Simulation summary

r2SCAN+rVV10 run on MoSi2-type Zr₂Pd [I4/mmm] finished: density = 8.07 g/cm^3, E_hull (compound itself excluded from the hull) = -39 meV/atom, E_coh = 5.96 eV/atom, density of states at the Fermi level = 0.60 per eV per atom; vs experimental value: Zr2Pd (amorphous): density = 7.97 g/cm³ (melt-spun metallic glass, nominal composition)
r²SCAN run on Zr-Pd compound Zr₆Pd₁₁ [C2/m] finished: formation enthalpy = -0.76 eV/atom
the study of a defect (r2SCAN+rVV10, against HSE06's band edges) run on Tl₂C₂O₅ [C2/c], H at an interstitial site finished: ΔEf of the defect at midgap under optimal growth conditions for its formation = 0.89 eV
GGA-PBE run on +1.5%-strained NC–Si–Si–CN dimer configuration finished: strain and steric energy = 0.47 eV per dimer, E_ion = 8.43 eV
r2SCAN+U (on a learned potential's structures, which DFT didn't relax again where its forces were small, with any size correction from that potential's own relaxations) run on calcium cobalt scandium oxide Ca₃CoScO₆ [R-3c] finished: migration energy of interstitial copper = 0.67 eV
GGA-PBE run on BaRhGe3 [I4mm] finished: formation enthalpy = -0.58 eV/atom
r²SCAN run on Y-Ni-Cu compound Y₂NiCu [Fm-3m], (331) surface plane, without spin polarization finished: surface energy σ = 1.25 J/m²
DD-r2SCANH with spin-orbit coupling run on ordered Na₁.₅Li₀.₅MoO₄ [C2/c] finished: theoretical band gap = 7.82 eV
r²SCAN run on cobalt rhodium oxide CoRh₃O₆ [P2₁], (11-2) surface plane, without spin polarization (remark: may be polar) finished: surface energy σ = 2.00 J/m²
r²SCAN run on Zr-Ni compound Zr₉Ni₁₁ [I4/m], (110) surface plane, without spin polarization (remark: perhaps lowered by a distortion) finished: surface energy σ = 1.98 J/m²
HSE06 defect energies with mass action run on MoS₂ with Ta impurities at 10^16.65 cm⁻³, grown at 400 °C under conditions corresponding to 1 on a scale from anion-poor (0) to anion-rich (1) finished: log₁₀ of the valence-band hole concentration in cm⁻³ = 16.19, log₁₀ of the solubility C_sol in cm⁻³ = 20.25, μ − μ_sat = -0.839 eV
r²SCAN run on actinium ruthenium platinum germanide Ac₂RuPtGe₂ [Imm2], (101) surface plane finished: surface energy σ = 1.10 J/m²
r²SCAN run on LaInO2 [R-3m] finished: density = 6.20 g/cm^3, E_coh = 5.34 eV/atom
r²SCAN run on Re-Os compound ReOs [Pmma] finished: density = 21.82 g/cm^3, E_hull (compound itself excluded from the hull) = -24 meV/atom, E_coh = 7.93 eV/atom, density of states at the Fermi level = 0.65 per eV per atom
r²SCAN run on lithium sulfate (Li₂SO₄) [Fd-3m] finished: formation enthalpy = -1.95 eV/atom; vs experimental value: Li2SO4 (P21/c): formation enthalpy = -1436.4 kJ/mol, or -2.1268 eV/atom (298.15 K, solution calorimetry)
r2SCAN+rVV10 run on Hf-Rh-Hg compound Hf₄Rh₄Hg₃ [I4mm] finished: net spin moment = 0.04 μB per atom